Computed values

F migration along the Σ5 (310)[001] symmetric tilt grain boundary in fcc Cu / DFT (PBEsol) (remark: the same calculation in r2SCAN missed its lab check) / segregation energy relative to the most stable site in bulk Cu (negative = favourable) -1.01 eV